1. Ba2ThTcO6 [Fm-3m, cubic]: r²SCAN Tc 4d orbital occupancy per atom 4.7, DOS-weighted average of E − E_VBM over occupied Tc 4d states -3.41 eV, O 2p orbital occupancy per atom 4.9, DOS-weighted average of E − E_VBM over occupied O 2p states -3.47 eV